| crystal | case | functional | remark | binding energy to the surface (negative if bound) [eV] |
|---|---|---|---|---|
| N2 adsorbed on chlorinated monoclinic HfO2(-111), with 2.3 terminal Cl and 6.9 bridging Cl per nm² | coverage 0.76 per nm², intact | RPBE-D3//r²SCAN+rVV10 | not checked against measurements | -0.13 |